DFT results

DFT (r2SCAN) predicts that FrAcO2 (space group No. 194) has a calculated least direct gap of 3.26 eV, a calculated band gap with spin-orbit coupling of 2.79 eV and a calculated least direct gap with spin-orbit coupling of 3.03 eV.

hybrid DFT (HSE06) predicts that calcium silicon nitride (CaSiN2) (space group No. 14) has a calculated least direct gap of 5.33 eV and a calculated band gap with spin-orbit coupling of 5.07 eV. Experimentally, CaSiN2 (orthorhombic, Pbca) has an optical gap of 4.16 eV (powder, diffuse reflection spectrum).